First-principles data

Cd2ZnMg9O12 in C2/m, No. 12 was studied in vdW-DF, where its CBM effective mass equals 0.35 m₀.
Within DFT-LDA, a two-dimensional crystal of Sb2Se3 (antimony triselenide) in Pnma, No. 62 (1-layer) (remark: doubtful) is found to have a CBM effective mass of 0.14 m₀.
Within r2SCAN meta-GGA, GeBi2Te4 in R3m, No. 160 (remark: doubtful) is found to have a CBM effective mass of 0.14 m₀.
Al5P2As3 in Cm was studied in GGA-PBEsol (remark: doubtful), where its CBM effective mass equals 0.31 m₀.
Within GGA-PBE, Sc3In2GaN6 in C2/m is found to have a CBM effective mass of 0.07 m₀.
Ga2InYO6 in R3, No. 146 was studied in GGA-PBEsol, where its CBM effective mass equals 0.28 m₀.
Within DFT-LDA, a two-dimensional crystal of Cd3Br4Cl2 in P-1, No. 2 (1-layer) is found to have a CBM effective mass of 0.70 m₀.
Al6As4SbP in C222, No. 21 was studied in r2SCAN meta-GGA (remark: doubtful), where its CBM effective mass equals 0.30 m₀.
LiNaH2 in P4/mmm, No. 123 was studied in r2SCAN meta-GGA (remark: doubtful), where its CBM effective mass equals 0.47 m₀.
Within DFT-LDA, Ga3ScO6 in R3, No. 146 is found to have a CBM effective mass of 0.33 m₀.
Within DFT-LDA, a two-dimensional crystal of GaTeCl in Pnnm, No. 58 (3-layer) is found to have a CBM effective mass of 0.22 m₀.
Within SCAN, a sheet of InGaS2 in R3m (1 layer) is found to have a CBM effective mass of 0.23 m₀.
InLu2SbO6 in R3, No. 146 was studied in GGA-PBE, where its CBM effective mass equals 1.38 m₀.
A sheet of BiBr3 in C2/m (1 layer) was studied in DFT-LDA, where its CBM effective mass equals 0.55 m₀.
Within DFT-LDA, W2S3Se in Pmn2_1, No. 31 (remark: doubtful) is found to have a CBM effective mass of 0.47 m₀.
Cs2PtI6 (cesium hexaiodoplatinate) in Fm-3m, No. 225 was studied in GGA-PBE, where its CBM effective mass equals 0.48 m₀.